First-principles data

Formula	Space group	Functional	Static εr
Ca3(BO3)P	P63/mmc, no. 194	r²SCAN	13.3
SrSnF4	P4/nmm, no. 129	r2SCAN and r2SCAN+rVV10	22.3
LaBiO4	P21/c, no. 14	r²SCAN	18.4
CaC2 (calcium dicarbide)	I4/mmm, no. 139	r²SCAN	9.3
CrOF3 (chromium oxytrifluoride)	P41, no. 76	r2SCAN+U and HSE06	6.3
LiAsF6	R-3	r²SCAN	5.1
Cu5MnF12	C2/m, no. 12	PBEsol+U	7.0
PtGeSeS2	C2/m, no. 12	r2SCAN and r2SCAN+rVV10	8.3
KNa3WO5	C2/m, no. 12	r²SCAN	8.3
PbCdOCl2	P21/c, no. 14	r²SCAN	13.5
ZnAlBS4	I-4, no. 82	r²SCAN	7.7
Ca2CoWO6	R3, no. 146	r2SCAN+U and HSE06	26.1